CoSeO4·5H2O (P-1): theory against experiment

Density. Calculations give 2.64 g/cm³ with r2SCAN+rVV10, 2.63 g/cm³ with r2SCAN+U+rVV10 and 2.56 g/cm³ with r2SCAN+U. In the lab it is 2.512 g/cm³ (triclinic) and 2.51 g/cm³ (triclinic, 298 K).